rock salt GaTe (space group Fm-3m), I-on-Te substitution (ITe), substitution level 1/16 by rMS-RPBEl -> D(E) averaged from about 0.4 eV below to about 0.4 eV above E_F 0.383 states/eV per atom
hexagonal CaIrO3 (space group P6_322), Ga-on-Ir substitution (GaIr), substitution level 1/6 by DFT-PBEsol -> D(E) averaged from about 0.4 eV below to about 0.4 eV above E_F 0.466 states/eV per atom
Ti4N (space group Cmmm), neutral N interstitial, 30-atom cell by HSE12s -> D(E) averaged from about 0.4 eV below to about 0.4 eV above E_F 0.481 states/eV per atom
hexagonal Ta2NbV3N6 (space group P-6), neutral Nb on the Ta site (Nb_Ta) (site 1 of 2), 36-atom supercell by DFT-PBEsol -> D(E) averaged from about 0.4 eV below to about 0.4 eV above E_F 0.276 states/eV per atom